Calculated properties

[r2SCAN] monoclinic ordered Ga0.25Al0.75Sb0.5As0.5 (space group No. 6), neutral As on the Sb site (site 2 of 2), supercell size: 32 atoms: avg. 1NN radial relaxation around the defect (+ outward, − inward) = -0.144 Å, maximum displacement of a host atom from its unrelaxed position = 0.154 Å